Simulation summary

formula & symmetry & case & method & density of states within about 0.4 eV of the Fermi level [states/eV per atom] \\
\hline
Ti2PtPdIn2 & P-6m2 & Zn substituting for In (next to 3 Pd, 2 Pt and 6 Ti), 1 in 12 & DFT (r2SCAN) & 0.665 \\